crystal, symmetry, system, method, remark, result
orthorhombic In5Ga2Sb7, "F222, no. 22", "Cd substitutional on In (Cd_In) (site 2 of 3), 20% Cd", MS1, -, DOS within ~0.4 eV of EF 0.415 states/eV per atom
hexagonal MnFe3, "P6_3/mmc, no. 194", -, GGA-PBEsol, doubtful, DOS within ~0.4 eV of EF 1.056 states/eV per atom; spin polarization near the Fermi level -10.41 %; max. atomic spin moment ms 1.090 μ_B
monoclinic Zr4ZnO2, "P2_1/m, no. 11", "neutral vacancy on the Zn sublattice (V_Zn), 28-atom cell", HSE, -, DOS within ~0.4 eV of EF 0.395 states/eV per atom
Ag3F8, P21/c, -, GGA-PBEsol, -, DOS within ~0.4 eV of EF 0.369 states/eV per atom
tetragonal TiPd9Te2, "P4/mmm, no. 123", "neutral Ti on the Te site (Ti_Te), 24-atom cell", r²SCAN, -, DOS within ~0.4 eV of EF 0.618 states/eV per atom
monoclinic PbSn2ZnSe4, "P2/m, no. 10", -, GGA-PBEsol, -, DOS within ~0.4 eV of EF 0.187 states/eV per atom
cubic NbNi5, "F-43m, no. 216", "Au substitutional on Ni (Au_Ni) (16-fold site), 20% Au", GGA-PBEsol, -, DOS within ~0.4 eV of EF 0.750 states/eV per atom
MgNi2P2, I4/mmm, "Co substituting for Ni, 1 in 10", DFT-LDA, -, DOS within ~0.4 eV of EF 0.463 states/eV per atom
monoclinic Au3Sn2Bi, "P2_1/m, no. 11", -, HSE, -, DOS within ~0.4 eV of EF 0.363 states/eV per atom
trigonal TaWN, "P3m1, no. 156", "neutral N self-interstitial (N_i), 27-atom cell", r²SCAN, -, DOS within ~0.4 eV of EF 0.562 states/eV per atom
tetragonal SrCa2Ga2, "P4/mbm, no. 127", "La substitutional on Sr (La_Sr), 1 in 6", HSE, -, DOS within ~0.4 eV of EF 0.563 states/eV per atom
LaNiO2, P4/mmm, "Ba substituting for La, 1 in 8", MVS, -, DOS within ~0.4 eV of EF 0.140 states/eV per atom; spin polarization near the Fermi level 25.16 %
orthorhombic Sn3Ge5C2, "Imm2, no. 44", "P substitutional on Ge (P_Ge) (next to 2 Ge and 2 Sn), 1 in 25", optPBE-vdW, -, DOS within ~0.4 eV of EF 0.204 states/eV per atom
TaPt3Se6Te2, P3m1, -, DFT-LDA, -, DOS within ~0.4 eV of EF 0.393 states/eV per atom
tetragonal Ir2ZnGa, "P4/mmm, no. 123", -, rev-vdW-DF2, -, DOS within ~0.4 eV of EF 0.298 states/eV per atom
monoclinic Nb6Si5, "C2/c, no. 15", "Zr substitutional on Nb (Zr_Nb) (8-fold site), 1 in 24", r2SCAN+SOC, -, DOS within ~0.4 eV of EF 0.490 states/eV per atom
gamma′-Cu3Al, -, "Ga substitutional on Cu (Ga_Cu) (site 1 of 2), 1 in 24", HISS, -, DOS within ~0.4 eV of EF 0.232 states/eV per atom
Nb2WSe2S4, Cm, -, r2SCAN+D3(BJ), -, DOS within ~0.4 eV of EF 0.318 states/eV per atom
triclinic Ti4Ir3, "P-1, no. 2", "neutral vacancy on the Ti sublattice (V_Ti) (site 5 of 5), 28-atom cell", r2SCAN+SOC, -, DOS within ~0.4 eV of EF 0.794 states/eV per atom
trigonal Hf3Ta2Ga3, "P-31m, no. 162", "neutral Ta on the Ga site (Ta_Ga), 48-atom cell", GGA-PBEsol, -, DOS within ~0.4 eV of EF 0.559 states/eV per atom
V3S2, -, "Ti substitutional on vanadium (Ti_V) (13-fold site) in a sheet, 16.7% Ti", WC, -, DOS within ~0.4 eV of EF 0.714 states/eV per atom
Sr3ScIn12, P4/mmm, "neutral In-on-Sr antisite (site 1 of 2), 32-atom cell", r²SCAN, -, DOS within ~0.4 eV of EF 0.475 states/eV per atom
tetragonal Zr4RhGe, "I422, no. 97", -, HSE, -, DOS within ~0.4 eV of EF 0.742 states/eV per atom
tetragonal Y2Ni3TiGe4, "P-4m2, no. 115", -, GGA-PBEsol, -, DOS within ~0.4 eV of EF 0.513 states/eV per atom
hexagonal VNiP, "P-62m, no. 189", "neutral vacancy on the vanadium sublattice (v_V), 27-atom cell", DFT-LDA, -, DOS within ~0.4 eV of EF 0.863 states/eV per atom
tetragonal Co5Pt3Pd2, "P4/mmm, no. 123", -, r2SCAN+rVV10, -, DOS within ~0.4 eV of EF 0.843 states/eV per atom; spin polarization near the Fermi level -66.48 %; max. atomic spin moment ms 2.164 μ_B
C15 PuRu2, -, "Pt substitutional on Ru (Pt_Ru), 1 in 16", rVV10, doubtful, DOS within ~0.4 eV of EF 2.178 states/eV per atom; spin polarization near the Fermi level 62.47 %; net μ_spin per cell 31.77 μ_B; max. atomic spin moment ms 4.650 μ_B
VGeO4, I-4, "neutral V vacancy, 30-atom cell", GGA-PBEsol, -, DOS within ~0.4 eV of EF 0.047 states/eV per atom; net μ_spin per cell 0.000 μ_B; max. atomic spin moment ms 0.000 μ_B
hexagonal LaAuSi, "P6_3/mmc, no. 194", -, r2SCAN+SOC, -, DOS within ~0.4 eV of EF 0.494 states/eV per atom
D03 Fe3Ge, -, "Co substitutional on Fe (Co_Fe) (next to 4 Fe and 4 Ge), 1 in 24", GGA-PBEsol, -, DOS within ~0.4 eV of EF 0.845 states/eV per atom; spin polarization near the Fermi level 1.98 %; net μ_spin per cell 40.21 μ_B; max. atomic spin moment ms 2.597 μ_B
orthorhombic Au4Zn3In, "Pmma, no. 51", "Pb substitutional on In (Pb_In), 1 in 4", r²SCAN, -, DOS within ~0.4 eV of EF 0.250 states/eV per atom
β-molybdenum diboride, -, "Mn substitutional on Mo (Mn_Mo), 1 in 8", GGA-PBEsol, -, DOS within ~0.4 eV of EF 0.310 states/eV per atom